[r2SCAN meta-GGA] Ag2 S2 Sr1 [I41/amd], -2% uniaxial strain along [110]: energy relative to the unstrained cell = 1.054 meV/atom, uniaxial stress, positive in tension = -0.708 GPa
[DFT-LDA] ordered CdS0.4Te0.6 [Imm2] (remark: doubtful: it includes the strain energy of another functional's geometry): formation energy = -0.44 eV/atom